Computed values

At the HISS level, tetragonal Ta₅W₄(110) (space group No. 139) (thickness t = 6.8 Å) (remark: doubtful: the average over energy may be far from the value at the Fermi level itself, and can even change the other way) shows a density of states within about 0.2 eV of the Fermi energy of 0.725 states/eV per atom.
At the rev-vdW-DF2 level, rhombohedral Ba₂PtGa(11-20) (space group No. 160) (thickness t = 9.0 Å) shows a density of states within about 0.2 eV of the Fermi energy of 0.769 states/eV per atom.
According to SG4, a Ca substitutional on Nb (CaNb) in cubic NbRh₃ (space group No. 221) (25% Ca-doped) has a density of states within about 0.4 eV of the Fermi energy of 0.854 states/eV per atom.
According to PET-OMat-S (machine-learned potential), Al7InP8 (space group P-3m1) has a cell volume per atom of 16.9 A^3/atom.
According to HSE06 hybrid DFT, neutral interstitial C (Cᵢ) in rhombohedral Ti₃Mo₃Al₂ (space group No. 155) (32-site supercell, all Δμ = 0 relative to the elemental phases) (remark: doubtful: it includes the strain energy of another functional's geometry) has an E_f of 0.69 eV.
At the HSE12 level, hexagonal TiVMo₂N₄(11-20) (space group No. 187) (thickness t = 7.0 Å) (remark: doubtful: it includes the strain energy of another functional's geometry) shows a surface energy γ of 2.87 J/m^2.
At the HSEsol level, the (10-10) surface of Sc2Pd3Al (space group P-3m1) (7.8 Å film) shows a workfunction of 3.83 eV.
According to optB86b-vdW, tetragonal CaHf₂Ir₂(100) (space group No. 139) (thickness t = 4.4 Å) (remark: doubtful) has a density of states within about 0.2 eV of the Fermi energy of 0.943 states/eV per atom.
At the HSE06 hybrid DFT level, rhombohedral CaAg₂Ga(10-10) (space group No. 166) (thickness t = 6.5 Å) (remark: doubtful: it includes the strain energy of another functional's geometry) shows a surface energy γ of 0.78 J/m^2.
At the r2SCAN meta-GGA level, monoclinic Ga₇As₂Sb₅ (space group No. 8) shows an a of 7.361 angstrom, a lattice parameter b of 4.250 angstrom and a c of 24.39 angstrom.
According to GGA-PBEsol, Ta3WCu4Al4 (space group Cm) has a heat of formation of -0.23 eV atom⁻¹.
At the HSE06 hybrid DFT level, cubic MnRhSb(110) (space group No. 216) (thickness t = 6.4 Å) (remark: doubtful) shows a spin polarization near the Fermi level of 21.60 %.
According to GGA-PBEsol, a Zn substitutional on W (ZnW) (8-fold site) in monoclinic W₂As₃ (space group No. 12) (1 out of 12) has a substitutional energy of 1.49 eV.
According to HSE06 hybrid DFT, H substituting for O in scheelite-type SrMoO4 (space group I41/a) (2.5% H) has an a of 5.424 angstrom, a c of 12.05 angstrom, a mean dopant–nearest-neighbour distance of 1.743 angstrom and a relative change in volume per atom of 0.022 %.
According to GGA-PBEsol, a neutral Cu vacancy (next to 6 Cu, 5 La and 1 Zn) in La3Cu8Zn (space group P3m1) (36-atom cell, from the pure elements) has an E_f of 0.94 eV.
According to r2SCAN+D3(BJ), a Hg substitutional on In (HgIn) in monoclinic Sc₂InN₃ (space group No. 10) (1 out of 4) has a net spin magnetic moment per cell of 1 μ_B and a max. atomic spin moment m_s of 0.191 μ_B.